Calculations on the (11-20) surface of PbCdSSe (space group R3m) (8.2 Å film) with PBEsol yield a VBM depth below vacuum of 4.88 eV.
With PBE+D3(BJ), we obtain for a sheet of monoclinic BiSb3Te6 (space group Cm, no. 8) (1 layer) a VBM depth below vacuum of 5.02 eV.
Calculations on the (100) surface of Cd4HgTe5 (space group Imm2) (6.9 Å film) with PBE yield a VBM depth below vacuum of 5.11 eV.
With r²SCAN, we obtain for a (11-20)-oriented surface of rhombohedral SnGeSSe (space group R3m, no. 160) (4.0 Å film) a VBM depth below vacuum of 5.03 eV.
With LAK, we obtain for a (010)-oriented surface of orthorhombic silver copper sulfide (AgCuS) (space group Cmcm, no. 63) (13.7 Å film) a VBM depth below vacuum of 4.89 eV.
Calculations on a (100)-oriented surface of tetragonal indium aluminum phosphide (InAl2P3) (space group I-4m2, no. 119) (5.9 Å film) with HSE06@PBE yield a VBM depth below vacuum of 5.88 eV.
With HSE06@PBE, we obtain for a (10-10) film of gallium arsenide (GaAs) (about 10 Å thick) a VBM depth below vacuum of 5.28 eV.
Calculations on a (100)-oriented surface of orthorhombic Ga5P2As3 (space group Imm2, no. 44) (7.9 Å film) with PBEsol yield a VBM depth below vacuum of 5.10 eV.
With r²SCAN, we obtain for a (110)-oriented surface of antifluorite Mg2Si (4.5 Å film) a VBM depth below vacuum of 3.88 eV.
With PBE+D3(BJ), we obtain for a (0001)-oriented surface of beta-Si3N4 (5.9 Å film) a VBM depth below vacuum of 6.35 eV.
With PBE+D3(BJ), we obtain for a sheet of orthorhombic Sb2Te3 (space group Pnma, no. 62) (2 layers) a VBM depth below vacuum of 4.60 eV.
With PBE+D3, we obtain for a sheet of monoclinic tin beryllium sulfide (SnBeS2) (space group Cm, no. 8) (3 layers) (remark: doubtful) a VBM depth below vacuum of 5.91 eV.
Calculations on a (11-20)-oriented surface of trigonal ZrSiC2 (space group P3m1, no. 156) (6.6 Å film) with HSE06 (remark: doubtful: the cells may differ in a second way, such as a distortion that only some of them made, so their differences needn't come from the stated change) yield a VBM depth below vacuum of 3.95 eV.
With RPBE, we obtain for the (010) surface of In2GaPAs2 (space group Cm) (4.2 Å film) a VBM depth below vacuum of 5.13 eV.
Calculations on the (0001) surface of 4H-Ge (space group P63/mmc) (19.7 Å film, hydrogen-capped) with PBEsol yield a VBM depth below vacuum of 4.23 eV.
With LDA, we obtain for a sheet of monoclinic hafnium zirconium selenide (HfZrSe4) (space group C2/m, no. 12) (1 layer) a VBM depth below vacuum of 5.71 eV.
Calculations on a sheet of As2Sb2SeTe5 (space group Pm) (1 layer) with PBE+D3 (remark: doubtful) yield a VBM depth below vacuum of 4.69 eV.
With LAK, we obtain for the (11-20) surface of BiSb (space group R3m) (4.4 Å film) a VBM depth below vacuum of 4.31 eV.
Calculations on a (110)-oriented surface of c-BP (6.4 Å film) with AM05 yield a VBM depth below vacuum of 5.62 eV.
Calculations on a (110) film of cesium iodide (CsI) (about 10 Å thick, with Rb for the outermost Cs) with PBEsol yield a VBM depth below vacuum of 5.10 eV.
Calculations on a (100)-oriented surface of tetragonal gallium aluminum phosphide (GaAl4P5) (space group I-4, no. 82) (4.3 Å film) with HSE06@PBE yield a VBM depth below vacuum of 6.19 eV.
With r²SCAN, we obtain for a (110)-oriented surface of tetragonal Rb2ClBr (space group P4/mmm, no. 123) (11.6 Å film) a VBM depth below vacuum of 5.65 eV.
Calculations on a (010)-oriented surface of monoclinic Y2HfSiO7 (space group Cm, no. 8) (13.8 Å film) with HSE06@PBE yield a VBM depth below vacuum of 6.88 eV.
With LDA, we obtain for a sheet of ZrSn2S3Se3 (space group Cm) (2 layers) (remark: doubtful) a VBM depth below vacuum of 5.98 eV.